Crystal; Space group; System; Theory; Remark; Result
amorphous Al2O3 with 7.2 OH per nm²; -; "reaction [C4H11O3Si]* + Mo(CO)6 → [C4H11O3Si]Mo(CO)5* + CO at a full inhibitor layer of butyltrihydroxysilane (bound by Si(nBu)(OH)3 + OH* → SiC4H11O3* + H2O; 3.6 per nm²), less one molecule per cell,, 1.11 nm² cell, gas at 10 Pa"; transition-state theory on r2SCAN+rVV10; "not checked against measurements; one patch of a glass that a learned potential made; the reference layer relaxed to a lower form; the slab has a lower form; with estimated vibrations"; "Arrhenius activation energy of the reaction from the adsorbed state at 250 °C 1.38 eV; log10(ν / s⁻¹) of the reaction out of the adsorbed state at 250 °C 12.6; log10(k/s⁻¹) from the adsorbed state at 250 °C -0.7; log10 of the back-reaction rate constant in s⁻¹ at 250 °C 7.6; log10 of the reaction probability per impingement at T = 250 °C -11.3"
elementary step cyclo[CH(SiH₂)CHCHCHCH]_ads → Cp_ads + SiH₂_ads at the silicon-terminated NiSi₂(111) surface; -; -; rev-vdW-DF2; not checked against measurements; ΔrE for separately adsorbed species 0.40 eV
gaseous CoCp(CO)(N2); -; name: carbonyl(cyclopentadienyl)(dinitrogen)cobalt; ωB97X-D3(BJ); a ground state's spin is unsure; vibrational zero-point energy 2.788 eV
the reaction TiBr4* + AlCl2* → AlBrCl2* + TiBr3* on Al-terminated Al3Ti(110); -; -; optB88-vdW//rev-vdW-DF2; "the same calculation in rev-vdW-DF2 missed its lab check; the program warned about an electronic state"; activation energy relative to the separately adsorbed reactants 0.24 eV
interstitially dissolved O at the [11̄0] symmetric tilt Σ3 (112) grain boundary in CsCl-type NiAl; -; 0.80 nm² per solute atom; PBEsol; not checked against measurements; Δ(2γ_int) per solute atom in the Rice-Wang model, solute at its most stable site on either fracture surface (negative = embrittling) -1.86 eV
Ni2Si; Pnma; (111) surface, outer planes as cut: Si/Si/Ni2/Si at depths of 0.0/0.2/0.4/0.6 Å, axes: 5.0 × 3.7 × 7.0 Å; optB88-vdW//rev-vdW-DF2; not checked against measurements; E_surf (at mid-range chemical potentials) 1.98 J/m²
low-cristobalite SiO₂(101) carrying 4.9 single (Q³) SiOH groups per 100 Å²; -; "reaction O-H* + Si2Cl6 → O-SiCl3* + SiHCl3 (first ligand exchange; SiCl3 = trichlorosilyl), slab area 1.63 nm² per cell"; HSE06-D3(BJ)//r2SCAN+rVV10; "r2SCAN+rVV10 missed its lab check on barriers; a higher saddle may lie on the way"; "forward barrier from the adsorbed state 1.51 eV; ETS relative to the separated reactants 0.82 eV; E(TS) − E(adsorbed products) 2.55 eV; overall activation energy (maximum energy increase from any state to any later state, including desorption) 1.51 eV"
bimolecular surface reaction of RuOF₄ and Si(CH₃)₃ adsorbates to RuOF₃ and SiF(CH₃)₃ adsorbates on the (0001) face of ruthenium; -; -; optB88-vdW//rev-vdW-DF2; "the same calculation in rev-vdW-DF2 missed its lab check; no saddle, as the path falls straight to the products; further bonds break past the saddle"; barrier along the proposed path, relative to the separately adsorbed reactants 0.18 eV
amorphous InGaZnO4 (cooled at 3 K/ps); -; "O atom (neighbours Ga at 1.83 Å (which has 4 O), In at 2.20 Å (5 O), In at 2.26 Å (6 O), In at 2.42 Å (6 O); 3.34 Å from the defect) at an O vacancy (charge +1; the missing O was bonded to 2 In and 1 Ga; nearest metals In at 2.0 Å, Ga at 2.0 Å, In at 2.1 Å, Ga at 3.3 Å and Zn at 3.5 Å)"; HSE06 on r2SCAN geometries; "a learned potential made the glass; it may ionize in a larger cell; this form is never the stable one in HSE06"; "local s spin magnetization inside the PAW sphere 0.006 electrons; spin-up minus spin-down p occupancy of the atom's PAW sphere 0.043 electrons"
diamond cubic Si; -; Scᵢ defect, total spin moment of 1 μB in the +2 charge state and 2 μB in the +1 charge state; DD-r2SCAN + one-dimensional multiphonon theory with HSE06 coupling; "the spin is unsure; from an extrapolated curve; other routes probably dominate; such values missed their lab check badly, and real capture can be far faster"; σp(T = 300 K) for direct multiphonon capture of a hole at a defect of charge +1 3.1e-23 cm²
intermediate formed when HfF₄ undergoes gas-phase ligand exchange with AlH(CH₃)₂ to yield HfHF₃ and Al(CH₃)₂F; -; spin multiplicity 1, containing both the breaking and the forming bonds; r2SCAN-D4//ωB97X-D3(BJ); not checked against measurements; ΔH_298 with respect to the isolated reactants -124.3 kJ/mol
amorphous Si3N4 with 4.3 NH2 and 4.3 NH per nm²; -; "reaction [C2H2N3]* + Ru(EtCp)2 → EtCp* + [C2H2N3]Ru(EtCp) (Ru(EtCp)2 = bis(ethylcyclopentadienyl)ruthenium) at a full inhibitor layer of 1,2,4-triazole (bound by triazole + NH2* → C2H2N3* + NH3; 3.4 per nm²), 1.16 nm² cell, gas at 10 Pa"; transition-state theory on ωB97M-V//r2SCAN+rVV10; "not checked against measurements; from a constrained structure, not a true saddle; its edge-sharing tetrahedra may be unusually reactive; one patch of a glass that a learned potential made; the final products' energy is unknown; the slab has a lower form; with estimated vibrations"; "log10(net TOF / s⁻¹) at 150 °C, without competing reactions -51.3; log10(net TOF / s⁻¹) at 250 °C, without competing reactions -41.8; log10(net TOF / s⁻¹) at 350 °C, without competing reactions -35.3"
gas-phase reaction WOI → WO + I; -; -; r2SCAN-D4//PBE0-D3(BJ); "not checked against measurements; spin-orbit coupling is treated only roughly; a ground state's spin is unsure"; ΔH_298K of reaction 345.4 kJ/mol
single iridium adatom on iridium (111) with ruthenium on a quarter of the top-layer lattice sites; -; -; r2SCAN+rVV10; the added element's arrangement is assumed; "shortest distance to an Ir atom at the transition state of the lowest-barrier hop 2.40 Å; elevation above the unadsorbed surface's outermost atom at the activated state of the easiest hop 1.92 Å; Bader charge in the transition state (TS) of the easiest hop -0.09 e; magnitude of the adatom's Hirshfeld spin moment at the transition state of the lowest-barrier hop 1.27 Bohr magnetons"
gas-phase dissociative ionization e⁻ + TaO(OMe)2 → Ta(OMe)2⁺ + O + 2 e⁻; -; -; r2SCAN-D4//ωB97X-D3(BJ); "not checked against measurements; a ground state's spin is unsure"; thermodynamic threshold energy at 0 K 14.38 eV
CHCCCH* dissociation to CHCCC* + H* at the (321) surface of molybdenum; -; -; rev-vdW-DF2; -; "length of the breaking C-H bond in the transition state 1.55 Å; magnitude of the imaginary frequency at the transition state in the rigid-slab approximation 972 cm⁻¹; total net Bader charge of the adsorbed species in the TS geometry -2.47 e; ΔE_ZPE‡ for the forward reaction -0.15 eV"
Mn5Si3-type Zr5Si3; P63/mcm; r2SCAN structure; HSE06 + Boltzmann transport with a constant relaxation time; "the same calculation in r2SCAN missed its lab check on Hall coefficients for a constant mean free path; a component's sign depends on the scattering that is assumed"; "ordinary Hall coefficient R0 at 295 K in a weak field parallel to a (negative for electron-like carriers) 1.29 ×10⁻¹⁰ m³/C; initial slope dρ_H/dB of the ordinary Hall resistivity at 295 K for B ∥ c (negative if electron-like) 14.6 ×10⁻¹⁰ m³/C; low-field ordinary Hall constant at 295 K, averaged over field directions (positive if hole-like) 5.73 ×10⁻¹⁰ m³/C"
gaseous Ta(NtBu)Br; -; name: bromo(tert-butylimido)tantalum; binary-encounter-Bethe (BEB) theory on Hartree-Fock orbitals with an ωB97M-V threshold; "not checked against measurements; Hartree-Fock's electronic state may differ from DFT's; a ground state's spin is unsure; spin-contaminated"; "total electron impact ionisation cross-section at 8 eV 0.288 Å²; total electron impact ionisation cross-section at 10 eV 0.964 Å²; total electron impact ionisation cross-section at 12 eV 1.91 Å²; total electron impact ionisation cross-section at 15 eV 4.46 Å²; total electron impact ionisation cross-section at 20 eV 9.43 Å²; total electron impact ionisation cross-section at 30 eV 16.0 Å²"
monoclinic ZrO₂; -; Li_Zr defect, at the chemical-potential limit giving the lowest formation energy, Δμ(Li) = -2.71 eV, Δμ(Zr) = -9.04 eV (elemental references); r2SCAN with HSE06 band edges; "an unsure finite-size correction; not checked against measurements"; "defect formation energy at the valence band maximum (q = -3) 9.02 eV; defect formation energy at mid-gap 1.21 eV"
Al2Ti; Cmmm; 0.2 at.% excess Al, with the a axis shorter than b; PBEsol + transition-state theory with r2SCAN vibrations; "the same calculation in r2SCAN missed its lab check on diffusion in compounds; a lower path may exist"; "activation energy for net-transport (not tracer) diffusion of Ti along the b axis at 300 °C 3.01 eV; log10 of the mass-transport (non-tracer) diffusion coefficient of Ti along the b axis in cm²/s at 100 °C -42.9; log10 of the mass-transport (non-tracer) diffusion coefficient of Ti along the b axis in cm²/s at 300 °C -28.7; log10 of the mass-transport (non-tracer) diffusion coefficient of Ti along the b axis in cm²/s at 400 °C -24.8"
hydroxylated (0001) surface of hexagonal La₂O₃ with 10.0 OH groups per nm²; -; "C atom (in C3H9Si; bonded to 3 H and Si; one of 3 alike) of the adsorbed product of the step O-H* + SiMe3(NMe2) → O-SiMe3* + HNMe2, adsorbed at an areal density of 0.83/nm²"; PBEsol ΔSCF on r2SCAN+rVV10 geometries; "its lab check passed, but had no case like this; one of several forms of this termination; the surface is metastable, as it has a lower form; the product may have lower forms; a little less sure, as it converged slowly"; C 1s core ionization energy (relative to the vacuum level of the surface with no adsorbate, calibrated using one experimental peak) 288.15 eV
InP; F4̄3m; γ-line for a rigid shift of 1/6[112̄] on the (111) plane, glide set, εxx = εyy = −2% with z along the slip-plane normal; HSE06 on r2SCAN geometries; not checked against measurements; "unstable SFE with out-of-plane relaxation only 1194 mJ/m²; γ-surface energy at the full slip vector, atoms relaxed only perpendicular to the slip plane 16.3 mJ/m²"
hydroxylated monoclinic HfO2(-111), with 2.3 terminal OH and 2.3 bridging OH per nm²; -; "reaction (O)2Hf(C5H5)(NMe2)* + H2O → (O)2Hf(C5H5)(OH)* + HNMe2 (co-reactant's ligand exchange; following O-H* + HfCp(NMe2)3 → O-Hf(C5H5)(NMe2)2* + HNMe2 and then O-H* + O-Hf(C5H5)(NMe2)2* → (O)2Hf(C5H5)(NMe2)* + HNMe2; the grafted Hf is bonded to three O of the surface), 1.31 nm² cell"; transition-state theory on RPBE//r2SCAN+rVV10; "r2SCAN+rVV10 missed its lab check on barriers; the barrier may be largely the molecule's release from another site"; "log10 of the number of barrier crossings per second per free site from the gas at 1 Torr, 300 °C 1.6; log10 of the number of barrier crossings per second per free site from the gas at 1 Torr, 400 °C 1.7; log10 of the surface reaction rate constant in s⁻¹, starting from the adsorbed state, at 100 °C 5.7; log10 of the surface reaction rate constant in s⁻¹, starting from the adsorbed state, at 200 °C 7.3; log10 of the surface reaction rate constant in s⁻¹, starting from the adsorbed state, at 300 °C 8.3; log10 of the surface reaction rate constant in s⁻¹, starting from the adsorbed state, at 400 °C 9.0"
gas-phase dissociative ionization e⁻ + ZrCl4(PMe3) → ZrCl3(PMe3)⁺ + Cl + 2 e⁻; -; -; r2SCAN-D4//ωB97X-D3(BJ); not checked against measurements; thermodynamic threshold energy at 0 K 10.52 eV
aqueous reaction SiF₃-NHSiH₃ + HF₂⁻ (Si–N scission, SiN_x cluster model); -; no further explicit waters, etchant at 1 mol/L, associative path; DLPNO-CCSD(T)/CBS//B3LYP-D4 plus ωB97M-V/SMD solvation; "this method missed its lab check; with so few waters the separated reactants lie too high, so the etchant seems too reactive"; "Gibbs energy change ΔG for forming the prereaction complex from the separated reactants at 25 °C 10.8 kJ/mol; relative Gibbs energy of TS1 (Si-F formation, 25 °C, separated reactants taken as zero) 16.0 kJ/mol; G_rel of the 1st intermediate (adduct, T = 25 °C, referenced to separated reactants) -37.3 kJ/mol; Gibbs free energy of TS2 (Si–F bond formation with H transfer) relative to the separated reactants at 25 °C 8.3 kJ/mol; ΔG(separated reactants → adduct Int2) at 25 °C -101.1 kJ/mol; free energy of the product complex with respect to the isolated reactants at 25 °C -83.0 kJ/mol"
a-InGaO (In:Ga = 1:1); -; "O atom (bonded to 3 Ga; 2.82 Å from the defect) at an O vacancy holding two H (charge 0; as two H on metals; the missing O was bonded to 2 In and 1 Ga; nearest metals Ga at 1.9 Å, In at 2.1 Å, In at 2.2 Å, Ga at 3.6 Å and In at 3.7 Å)"; r²SCAN; "not checked against measurements; a learned potential made the glass; with the core hole its sign may differ"; "O 1s binding energy shift without final-state effects, relative to the O average in the defect-free film 0.17 eV; O 1s binding energy shift in the initial-state approximation, relative to the same atom without the defect 0.02 eV"
Ir self-diffusion along the coincidence interface of Ir(111) with Al-terminated α-Al2O3(0001); -; 3:1 lattice match, 30° rotation, strains of -1.1% and -1.1% in Al₂O₃; PBEsol; "the same calculation in r2SCAN missed its lab check; an idealized interface; the cell's two interfaces act on each other across the thin layer"; "iridium vacancy formation energy 1.20 eV; Ir self-interstitial atom formation energy 3.15 eV"
solid Si6Cl12 (SMILES Cl[Si]1(Cl)[Si](Cl)(Cl)[Si](Cl)(Cl)[Si](Cl)(Cl)[Si](Cl)(Cl)[Si]1(Cl)Cl); -; C2/c molecular crystal with 2 formula units in the primitive unit cell; rev-vdW-DF2; "this method missed its lab check on differences between like compounds; melting and decomposition are ignored; this functional's sublimation energies depend on the pseudopotentials"; "log10 of the 25 °C saturation vapor pressure in Pa -2.9; log10 of the 75 °C saturation vapor pressure in Pa -0.2; log10 of the 125 °C saturation vapor pressure in Pa 1.8; log10 of the 175 °C saturation vapor pressure in Pa 3.3; temperature for a sublimation pressure of 1 Torr 409 K"
amorphous InGaZnO_x (In/Ga/Zn molar ratio 1/1/4); -; "Zn atom (with a share of the trapped electrons; neighbours O at 1.96, 2.09 and 2.19 Å; nearest metal Ga at 2.57 Å; 1.72 Å from the defect) at an O vacancy (charge 0; the missing O was bonded to 1 In, 1 Ga and 2 Zn; nearest metals Ga at 1.6 Å, Zn at 1.7 Å, In at 2.4 Å, Zn at 2.6 Å and Zn at 3.3 Å)"; r2SCAN ΔSCF; "not checked against measurements; a learned potential made the glass"; Zn 2p BE shift vs. mean Zn BE of the defect-free film 0.38 eV
noncentrosymmetric orthorhombic Pca2₁ polymorph of Hf₀.₅Zr₀.₅O₂; -; film orientation (001), biaxial strain +3%, one Hf₁₆Zr₁₆O₆₄ SQS, switching path: uniform, via Pbcm, oxygen through the cation planes; r2SCAN+rVV10; not checked against measurements; "polarisation switching barrier 158.2 meV per formula unit; half of the polarisation reversal 2P_s along the c-axis 73.3 μC/cm2"
gas-phase reaction GeH2Me2 → GeHMe2 + H; -; -; r2SCAN-D4//PBE0-D3(BJ); -; ΔH_diss(298 K) of the bond 345.4 kJ/mol
Hf₀.₅Zr₀.₅O₂ (Pca2₁) doped with Ti at 3.12% of the cation sublattice; -; zero external stress, one special quasi-random Zr₁₆Hf₁₅TiO₆₄ cell, domain-wall-free switching with interchange of the spacer and polar layers; r2SCAN+rVV10; "this method missed its lab check; another path to the same state is lower; real films switch at far lower fields"; "intrinsic coercive field from the maximum slope of the switching path, forward 15.8 MV/cm; intrinsic coercive field for backward switching, from the steepest slope of the energy path 15.6 MV/cm"